With r²SCAN, we obtain for MgPd2PtO6 (Cmmm) an elastic modulus c11 of 333 GPa, an elastic modulus c12 of 144 GPa, an elastic modulus c13 of 128 GPa, an elastic modulus c22 of 345 GPa, an elastic modulus c23 of 129 GPa and an elastic modulus c33 of 290 GPa. With r²SCAN, we obtain for Ti6SiC4 (Cmcm) an avg. Bader vol. (Ti) of 9.1 Å³, an avg. Bader vol. (Si) of 22.4 Å³ and an avg. Bader vol. (C) of 13.1 Å³. Calculations on C9H7BrN2O4 (P21) with r2SCAN+SOC yield a hole-band spin splitting of 0.00 meV and a conduction-band spin splitting of 0.00 meV. With r²SCAN, we obtain for CaCu2In3 (P6/mmm) a Cu quadrupolar coupling constant CQ (absolute value) of 2.85 MHz, a highest NQR transition frequency for Cu of 1.42 MHz, an EFG Vzz (In) of -8.14 ×10²¹ V/m², an EFG asymmetry (In) of 0.07, an In quadrupolar coupling constant CQ (absolute value) of 152 MHz and a highest NQR transition frequency for In of 25.3 MHz. With r²SCAN, we obtain for Cu3(PO4)2 (P-1) a valence-band separation Ev1 − Ev2 within the VBM spin channel of 0.29 eV. Calculations on C16H15N2O3P (P-1) with r2SCAN+rVV10 yield an average electron effective mass of 7.20 mₑ. With r²SCAN, we obtain for Zr3Cu6Ga5 (Immm) a real part ε1 of the complex permittivity for 633 nm light of -0.12 and an imaginary permittivity ε″ at 633 nm of 19. With r²SCAN, we obtain for HfTi2S (Cmcm) an elastic modulus c11 of 259 GPa, an elastic modulus c12 of 83.0 GPa, an elastic modulus c13 of 112 GPa, an elastic modulus c22 of 280 GPa, an elastic modulus c23 of 94.9 GPa and an elastic modulus c33 of 233 GPa. With r²SCAN, we obtain for VCo4Pt (P6/mmm) (remark: metallic, and in good metals electrons carry most of the heat) a K/μ of 2.08, a speed of sound (longitudinal) of 5.42 km/s, a shear wave velocity of 2.93 km/s, an average speed of sound of 3.27 km/s, a Debye temperature θD of 425 K and a minimum lattice contribution to the thermal conductivity of 1.2 W/(m K). With r²SCAN, we obtain for Ni2Pt3Ge (Cmmm) a mean net atomic charge of Ni from Bader analysis of 0.39 e, a mean net atomic charge of Pt from Bader analysis of -0.49 e and a mean net atomic charge of Ge from Bader analysis of 0.70 e. With r2SCAN+rVV10 shifted to the HSE06 gap, we obtain for C4H6N4O (P21/c) a photon energy at which the direct absorption coefficient reaches 1 μm⁻¹ of 5.05 eV, a calculated energy difference ΔE (absorption onset minus band gap) of 0.05 eV, a photon energy at which the direct absorption coefficient reaches 10 μm⁻¹ of 5.18 eV, an optical absorption coefficient for vertical transitions at a wavelength of 589 nm of 0.00 per μm and a limiting efficiency of a 0.5-micrometre-thick solar cell based on the direct absorption spectrum of 0.0 %. Calculations on the 193Ir Mössbauer spectrum of TiRh6Ir (Fm-3m) with r²SCAN yield an isomer shift (IS) at the Ir site relative to Ir metal of 0.73 mm/s and a quadrupole splitting (QS) at the Ir site of 0.00 mm/s. With r²SCAN, we obtain for LaCo2GaN (Cmcm) a maximum integrated spin magnetization within an atomic sphere of 1.34 μB and an energy difference E_non-AM − EAM between the most stable non-altermagnetic and altermagnetic orders of -85 meV per magnetic atom. Calculations on Y9Mg4Ir (P63/mmc) with r²SCAN yield a number of 4d electrons per yttrium atom in filled states of 2.1, an Y 4d-band center vs. EF (occupied states) of -1.17 eV, a number of 5d electrons per iridium atom in filled states of 8.1 and an Ir 5d-band center vs. EF (occupied states) of -3.02 eV. With r²SCAN, we obtain for V2Co3Ir3 (Pmmm) a mean net atomic charge of V from Bader analysis of 1.28 e, a mean net atomic charge of Co from Bader analysis of 0.03 e and a mean net atomic charge of Ir from Bader analysis of -0.89 e. With r2SCAN+U, we obtain for TlU(PO4)2 (P-3m1) an E_VBM − E_VBM(opposite spin) of 0.17 eV and a fully spin-polarised energy range at the bottom of the conduction band of 0.24 eV. With r2SCAN+rVV10, we obtain for Ag(AsF6)2 (P-1) an elastic modulus c24 of 1.1 GPa, an elastic modulus c25 of -0.8 GPa, an elastic modulus c26 of 1.6 GPa, an elastic modulus c34 of 3.7 GPa, an elastic modulus c35 of -1.0 GPa and an elastic modulus c36 of -3.8 GPa. Calculations on CaScZrPt2 (I-4m2) with r²SCAN yield a mean interband ε″ (800–2500 nm) of 26. With r²SCAN, we obtain for CaSb10O10S6 (C2/c) an elastic modulus c44 of 18.3 GPa, an elastic modulus c55 of 13.7 GPa, an elastic modulus c66 of 12.2 GPa, an elastic modulus c15 of 6.7 GPa, an elastic modulus c25 of -1.3 GPa and an elastic modulus c35 of -3.1 GPa. Calculations on Lu2Ge2O7 (lutetium digermanate) (P-1) with r²SCAN yield a me* (13° from a*) of 0.37 mₑ, a me* (17° from [111]) of 0.40 mₑ and a me* (21° from [01−1]) of 0.46 mₑ. Calculations on Sc2PdB6 (Pbam) with r²SCAN yield a volume of 9.8 Å³ per atom. With r²SCAN, we obtain for K2Ti(BO3)2 (R-3m) an average electron effective mass of 1.70 mₑ. With r²SCAN, we obtain for CaIr2Al2 (P4/mbm) a calculated band gap of 0.00 eV. Calculations on Ni4Sb (I4/m) with r²SCAN yield a nickel 3d density of states at the Fermi energy per eV per nickel atom of 0.82, an antimony 5s density of states at the Fermi energy per eV per antimony atom of 0.070 and an antimony 5p density of states at the Fermi energy per eV per antimony atom of 0.26. Calculations on Ba4ZnGa (P4/mmm) with r2SCAN+rVV10 yield an imaginary part of the interband dielectric function at 3 eV of 5.3 and an imaginary part of the interband dielectric function at 5 eV of 2.8. With r2SCAN+rVV10, we obtain for Cs2UO2Br4 (P21/c) an elastic modulus c11 of 20.3 GPa, an elastic modulus c12 of 12.2 GPa, an elastic modulus c13 of 10.8 GPa, an elastic modulus c22 of 20.7 GPa, an elastic modulus c23 of 9.2 GPa and an elastic modulus c33 of 32.0 GPa. With r²SCAN, we obtain for Ta2MoIr (Fm-3m) an unscreened plasma energy of the conduction electrons of 4.83 eV, a lowest plasmon energy of 16.22 eV, a total solar absorptance of an opaque surface of 42 %, a daylight transmission at 10 nm thickness of 10 % and a mean interband ε″ (800–2500 nm) of 20. With r2SCAN+rVV10, we obtain for Li2AgAsSe4 (I-4) a first-neighbor distance r(As–Se) of 2.34 Å, a first-neighbor distance r(Li–Se) of 2.49 Å and a first-neighbor distance r(Ag–Se) of 2.60 Å. With r2SCAN+rVV10 shifted to the HSE06 gap, we obtain for NaGaSeS (I212121) a long-wavelength index of refraction of 2.20, a high-frequency dielectric constant ε∞ of 4.84, a refractive index n (λ = 589 nm) of 2.30, an optical anisotropy Δn in the long-wavelength limit of 0.076, a Δn at 589 nm of 0.073 and a νd of 16. With r2SCAN+U+rVV10 shifted to the HSE06 gap, we obtain for Mn2PdI6 (P-31m) a n⊥c (λ = 589 nm) of 3.03 and a c-axis refractive index at 589 nm of 2.04. With r²SCAN, we obtain for Na2BaHfF8 (P2/m) an average electron effective mass of 0.74 mₑ. With r²SCAN, we obtain for Sr2CuAl (Amm2) a CIELAB lightness L* of 79, an a* (CIELAB colour) of 1, a CIELAB b* of -1 and a colour coordinate C* (CIELAB) of 2.